Simulation summary

orthorhombic FeNiB₂ [Pmn2₁], (010) surface, t_film = 20.8 Å by DFT-PBE (remark: doubtful) → electron work function 4.46 eV
TaSnS3Se [Pm], sheet, 2 layers by PBE+D3(BJ) → electron work function 5.41 eV
mitrofanovite Pt3Te4 [R-3m], (10-11) surface, 10.4 Å film by DFT-PBE → electron work function 4.82 eV
tetragonal TiWRh₂ [P4/mmm], (110) surface, t_film = 3.9 Å by DFT-PBE → electron work function 4.23 eV
orthorhombic TiVSi₄ [F222], (110) surface, t_film = 4.0 Å by AM05 → electron work function 3.73 eV
orthorhombic ordered TaAs₀.₅P₀.₅ [Imm2], (100) surface, t_film = 10.1 Å by DFT (LDA) → electron work function 4.91 eV
tetragonal ZrCuSiAs [P4/nmm], (100) surface, t_film = 7.3 Å by optB88-vdW → electron work function 4.57 eV
PtAl [P4/mmm], (101) surface, 12.8 Å film by DFT-PBEsol → electron work function 4.95 eV
monoclinic ordered HfTa₀.₅Nb₀.₅C₂ [C2/m], (010) surface, t_film = 6.4 Å by DFT-r2SCAN → electron work function 3.66 eV
cubic HfNiSi [F4̄3m], (110) surface, t_film = 6.1 Å by DFT-PBE → electron work function 4.12 eV
HfTi3 [Imm2], (100) surface, 9.0 Å film by DFT-PBE → electron work function 2.67 eV
orthorhombic NiGe, (001) surface, t_film = 8.6 Å by DFT (LDA) → electron work function 4.59 eV
CaGa₂, (10-10) film, ~8 Å thick, outermost Ga replaced by Al by DFT (LDA) → electron work function 4.50 eV
MoNi, (001) film, ~11 Å slab cut parallel to {001} of the tetragonal parent structure, with W occupying the outermost Mo sites by DFT-PBEsol (remark: doubtful) → electron work function 4.67 eV
orthorhombic TiMoSi₄ [F222], (110) surface, t_film = 6.1 Å by DFT-PBE → electron work function 4.25 eV
As₂SSe₂, P on the S site (P_S) (1-fold site) in a sheet, 16.7% P doping by DFT-PBEsol (remark: doubtful) → electron work function 5.00 eV